| compound | space group | method | remark | result |
|---|---|---|---|---|
| CdMnCr4S8 | F-43m, no. 216 | r2SCAN | - | average Bader volume per Cd atom 19.4 Å3; average Bader volume per Mn atom 14.3 Å3; average Bader volume per Cr atom 9.8 Å3; average Bader volume per S atom 23.9 Å3 |
| Zr5P2Te4 | R-3m, no. 166 | r²SCAN+rVV10 | - | number of 5p electrons per tellurium atom in filled states 4.3; DOS-weighted average of E − EF over occupied Te 5p states -3.43 eV |
| CsNdCdTe3 | Cmcm, no. 63 | r²SCAN+rVV10 | - | conduction-band effective mass along a 0.26 mₑ; effective mass of electrons along the crystallographic c axis 1.4 mₑ; electron m* (∥ b) 1.9 mₑ |
| Ag2CO2Br2 | C2/m, no. 12 | r2SCAN | - | non-SOC r2SCAN band gap 2.14 eV |
| Zn2P2S6 | P-1, no. 2 | r²SCAN+rVV10 | - | C45 2.1 GPa; C46 1.6 GPa; C56 -2.8 GPa |
| TlSr2ScO5 | Ima2, no. 46 | HSE06 | - | theoretical E_gap 2.4 eV |
| BaLaS2F | P4/nmm, no. 129 | r²SCAN+rVV10 | - | volume 26 Å³/atom |
| BaSr2GaO4F | I4/mcm, no. 140 | r2SCAN | - | bulk modulus K 96 GPa |
| CaCo4Sn4Ge2 | I-42m, no. 121 | r2SCAN | - | Vzz at the Ca nucleus 3.92 ×10²¹ V/m²; EFG asymmetry (Ca) 0.00; modulus of the calcium nuclear quadrupole coupling e²Qq/h 3.87 MHz; highest Ca NQR frequency 0.829 MHz; Vzz at the Co nucleus -4.50 ×10²¹ V/m²; EFG asymmetry (Co) 0.14 |
| Ti2Ge | I4/mcm, no. 140 | r2SCAN | metallic, and in good metals electrons carry most of the heat | electron thermal conductivity ke at 300 K (WF law) 26 W m⁻¹ K⁻¹; bulk modulus divided by modulus of rigidity 1.39; longitudinal elastic wave velocity (vl) 6.86 km/s; shear wave velocity 4.16 km/s; average speed of sound 4.59 km/s; Debye temp. 541 K; minimum lattice thermal conductivity 1.3 W m⁻¹ K⁻¹ |
| CrCo2ZnC | P4/mmm | r2SCAN | - | saturation magnetization 0.95 T; electron spin polarisation at εF -46 % |
| CaY15O24 | C2, no. 5 | r2SCAN | - | saturation magnetization 0.019 T; electron spin polarisation at εF -78 % |
| ZnIrTeO6 | P-31c, no. 163 | r2SCAN | - | bulk modulus K 146 GPa |
| Li4YTaO6 | C2, no. 5 | r2SCAN | - | energy separation between the two highest valence bands 0.05 eV |
| Y5In2O | Pnma, no. 62 | r2SCAN | - | dNN(Y–O) 2.38 Å; dNN(Y–In) 2.99 Å |
| Ba3Sr2Ca | Cmmm | r2SCAN | - | Bader partial charge averaged over Ba sites 0.31 e; Bader partial charge averaged over Sr sites -0.04 e; Bader partial charge averaged over Ca sites -0.86 e |
| Cs3MnO4 | Imm2, no. 44 | r²SCAN+U | - | conduction-band density-of-states effective mass 8.9 mₑ; conduction band effective density of states Nc at 300 K 6.7e+20 cm⁻³; splitting between the lowest CB and the next like-spin CB 0.02 eV; energy of the opposite-spin conduction band minimum above the CBM 0.58 eV; effective hole mass 10 mₑ; valence band DOS mass 10 mₑ |
| SrRhBi | P2_1/c, no. 14 | r²SCAN+rVV10 | - | unscreened Drude plasma energy 1.98 eV; lowest bare plasma energy over all polarisations 1.45 eV; lowest plasmon energy ħω_pl 11.46 eV; solar absorptance of an opaque sample 51 %; visible light transmission (VLT) through a 10 nm film 34 %; energy width ΔE of the hyperbolic window 0.00 eV |
| YHfIn | P4/nmm, no. 129 | r2SCAN | - | volume 26 Å³/atom |
| Ce2GdPt3Pb3 | Amm2, no. 38 | r2SCAN | - | ρλ product along the least favorable axis 62.8 ×10⁻¹⁶ Ω m²; spin polarisation of the current -1 % |
| ZrTiGa | P4/nmm, no. 129 | r2SCAN | - | DOS(EF) 0.66 per eV per atom |
| InCr5Se8 | F-43m | r2SCAN | - | In-5s N(EF) per eV per In atom 0.003; In-5p N(EF) per eV per In atom 0.002; Cr-3d N(EF) per eV per Cr atom 0.033; Se-4p N(EF) per eV per Se atom 0.014 |
| La(SeO3)F | P21/c | r2SCAN | - | C44 18.2 GPa; C55 20.9 GPa; C66 23.7 GPa; C15 -3.2 GPa; C25 -11.0 GPa; C35 -18.4 GPa |
| Pd6Ag5Te | Immm, no. 71 | r2SCAN | - | R at λ = 450 nm 51 %; R at λ = 550 nm 57 %; R at λ = 633 nm 62 %; R at λ = 650 nm 62 % |